Simulation summary

With r²SCAN molecular dynamics, we obtain for the recoil ejection of SiCl3 from the surface of Si(111), with one H on each top Si atom, then modified (added HCl: 2.6 per nm²) (kick along the outward normal to the group SiCl3 as a whole, which has 1 Si-Si bond to the surface and whose Si lies 0.82 Å below the highest atom, 1.15 nm² cell at 0 K) (remark: this method missed its lab check on differences between elements' cohesive energies; the threshold for a recoil of one of its atoms alone could be quite different) a threshold recoil energy of 3.90 eV and a ratio of the recoil energy threshold to the removal energy with atoms held fixed of 1.37.